DFT results

Ruddlesden-Popper SrGd₂Al₂O₇ was studied in DFT-PBE, where its maximum local magnetic moment equals 6.79 μ_B, its magnetization equals 0.00 T and its lowest energy among non-FM spin configurations, referenced to FM equals -4 meV per magnetic atom.